DFT results

formula & symmetry & case & method & remark & result & experimental value \\
\hline
Ti$_{2}$N$_{2}$O(010) & Cmc2$_{1}$, #36 & 9.1 Å film & MACE-MPA-0 (machine-learned potential) & - & surface energy γ 1.22 J/m² & - \\
orthorhombic ZnSb & Pbca & (010) surface, 11.7 Å film & HSE06@PBE & - & calculated bandgap energy 0.82 eV & bulk ZnSb (Pbca): band gap 0.56 eV \\
PbSiGe$_{2}$ & Pmn2$_{1}$, #31 & - & r²SCAN & - & DOS within ~0.4 eV of E$_{F}$ 0.104 states/eV per atom & - \\
gray arsenic & R-3m, #166 & sheet, 4 layers & MACE-MPA-0+D3(BJ) (machine-learned potential) & - & energy of cleavage 0.75 J/m² & - \\
TaNbN$_{2}$ & Pm, #6 & neutral v$_{N}$ center (next to 5 Ta), 24-atom cell & revTPSS & - & DOS within ~0.4 eV of E$_{F}$ 0.242 states/eV per atom & - \\
Si$_{2}$C$_{3}$ & C2/m, #12 & - & GGA-PBEsol & - & mean atomic volume 9.8 Å^3/atom & - \\
In$_{2}$AlGaO$_{6}$ & Cm, #8 & - & GGA-PBE & - & Voigt–Reuss–Hill shear modulus 59.34 GPa; aggregate Young's modulus Y (VRH) 155.5 GPa; Γ-point frequency of the computational cell's topmost phonon branch 730.3 cm-1; mixing enthalpy with respect to C2/m InAlO$_{3}$ and C2/m InGaO$_{3}$ 4.52 meV atom⁻¹; Poisson's ratio (Voigt–Reuss–Hill average) 0.310; longitudinal sound speed in the polycrystalline material 6.202 km s⁻¹ & - \\
RuCuAl$_{4}$ & P4/mmm, #123 & neutral Ru$_{Cu}$ center, 24-atom cell, from the pure elements & PET-MAD-S 1.6 (machine-learned potential) & - & E$_{f}$ -1.76 eV & - \\
InAlPSb & P3m1, #156 & - & GGA-PBEsol & - & K$_{0}$ 60 GPa & - \\
alpha-SnS & Pnma & - & GGA-PBE & - & calculated direct gap E$_{g}$,dir 1.085 eV & smallest direct gap 1.3 eV (orthorhombic) \\
Sb2Te3 & - & sheet & DFT-LDA & - & electron affinity (EA) 4.28 eV & - \\
NbSi2 & - & (0001) film, about 9 Å thick, with V for the outermost Nb & GGA-PBEsol & - & DOS within ~0.2 eV of E$_{F}$ 0.745 states/eV per atom & - \\
TiW$_{2}$(100) & C2/m, #12 & 7.8 Å film & r²SCAN+SOC & doubtful: it includes the strain energy of another functional's geometry & surface energy γ 3.12 J/m² & - \\
RuPdGe2 & P21 & (100) surface, 9.8 Å film & GGA-PBEsol & doubtful: it includes the strain energy of another functional's geometry & surface energy γ 1.23 J/m² & - \\
InCu$_{3}$O$_{2}$ & R-3m, #166 & - & r²SCAN & - & E$_{form}$ -0.51 eV/atom & - \\
Bi$_{4}$S$_{3}$Te$_{3}$ & - & As$_{S}$ center (3-fold site) in a sheet, 1 in 6 & revPBE+D3(BJ) & doubtful: the moment doesn't fit the electron count, so bands are partly filled on this k-mesh & net magnetic moment of the simulation cell (spin only) 0.697 μB; maximum site-projected spin moment 0.086 μB & - \\
delta-titanium mononitride(001) & - & 18.9 Å film & GGA-PBEsol & - & mean distance to the closest neighbouring atom 2.064 Å; film thickness measured between the outermost atomic centers 16.91 Å; minimum atomic pair distance r$_{min}$ 1.966 Å & - \\
SrHfSb$_{2}$Te$_{2}$ & P4mm, #99 & neutral Te$_{Sb}$ center, 24-atom cell, from the pure elements & PET-OMat-S (machine-learned potential) & - & E$_{f}$ -0.19 eV & - \\
In4GaP2As3 & R3m & - & GGA-PBEsol & - & cell parameter a 4.187 Å; unit-cell parameter c 51.41 Å & - \\
Cs4Ag3AuO4 & Fmm2 & - & GGA-PBEsol & - & Voigt–Reuss–Hill shear modulus 9.23 GPa; aggregate Young's modulus Y (VRH) 24.65 GPa; Γ-point frequency of the computational cell's topmost phonon branch 530.4 cm-1; mixing enthalpy with respect to I4/mmm CsAuO and I4/mmm CsAgO -3.621 meV atom⁻¹; Poisson's ratio (Voigt–Reuss–Hill average) 0.335; longitudinal sound speed in the polycrystalline material 2.513 km s⁻¹ & - \\
BAlN$_{2}$(100) & Pmn2$_{1}$, #31 & 4.2 Å film & PBE0@PBE & - & calculated direct gap E$_{g}$,dir 4.331 eV & - \\
InBP$_{2}$ & - & (11-20) film, about 7 Å thick (on the ordered crystal's own axes), with As for the outermost P & GGA-PBE & - & electron affinity (EA) 4.26 eV & - \\
WSiC2 & P63mc & (11-20) surface, 7.7 Å film & GGA-PBEsol & - & mean distance to the closest neighbouring atom 1.895 Å; film thickness measured between the outermost atomic centers 6.386 Å; minimum atomic pair distance r$_{min}$ 1.810 Å & - \\
cadmium germanium phosphide(11-20) & R3m, #160 & 6.0 Å film & DFT-LDA & - & DOS within ~0.2 eV of E$_{F}$ 0.361 states/eV per atom & - \\